r2SCAN gives a Ga atom (bonded to 5 O; 3.03 Å from the defect) at interstitial H (charge -1; as a hydroxyl; nearest metals Ga at 2.5 Å, Ga at 2.5 Å, Ga at 2.6 Å, Ga at 3.0 Å and Ga at 3.1 Å) in amorphous Ga-Zn oxide (Ga:Zn = 2:1) (remark: such values missed their lab check; a learned potential made the glass; metals trap two of the electrons; includes a lasting rearrangement of the glass) a C_Q(⁷¹Ga) of -15.2 MHz and a η (EFG) of 0.53.
r2SCAN gives a Ga atom (bonded to 4 O; 3.87 Å from the defect) (the higher in coupling of 2 such) at an O vacancy (charge +2; the missing O was bonded to 3 Ga; nearest metals Ga at 1.8 Å, Ga at 1.9 Å, Ga at 3.3 Å, Ga at 3.5 Å and Ga at 3.6 Å) in amorphous indium gallium oxide with an atomic In:Ga ratio of 1:5 (remark: such values missed their lab check; a learned potential made the glass; includes a lasting rearrangement of the glass) a C_Q(⁷¹Ga) of -9.0 MHz and a η (EFG) of 0.83.